First-principles data

At the r²SCAN ΔSCF on r²SCAN+rVV10 geometries level, a C atom (in C6H20InN3; bonded to 3 H and N; 1.2 Å above the adsorbate-free surface's top heavy atom) of reacted In(NMe2)3 (turned into C6H20InN3 (with H2 from the slab, on O)) on (101) face of alpha-cristobalite SiO2 carrying 4.9 hydroxyls per square nanometre as single silanols (coverage 0.61 × 10¹⁴ cm⁻²) (remark: not checked against measurements; other products may be lower) shows a core-level C 1s binding-energy shift (relative to C bonded to 3 H and N in gaseous In(NMe2)3) of 0.10 eV, an initial-state part of the C 1s shift (relative to C bonded to 3 H and N in gaseous In(NMe2)3) of 0.80 eV and a final-state (screening) part of the C 1s shift (relative to C bonded to 3 H and N in gaseous In(NMe2)3) of -0.70 eV. At the r²SCAN ΔSCF on r²SCAN+rVV10 geometries level, a C atom (bonded to O and Co, and to 3 Ru of the surface; one of 2 alike) of intact adsorbed CoCp(CO)2 on Ru(0001) (clean surface) (coverage 0.99 × 10¹⁴ cm⁻²) (remark: not checked against measurements; at best metastable, as a reacted form is lower) shows a shift in carbon 1s binding energy from that of carbon bonded to oxygen and cobalt in dicarbonyl(cyclopentadienyl)cobalt vapour, once the work function of the surface without the adsorbate is added of -2.52 eV, an initial-state part of the C 1s shift (relative to C bonded to O and Co in gaseous CoCp(CO)2, after adding the adsorbate-free surface's work function) of 0.82 eV and a final-state (screening) part of the C 1s shift (relative to C bonded to O and Co in gaseous CoCp(CO)2, after adding the adsorbate-free surface's work function) of -3.34 eV.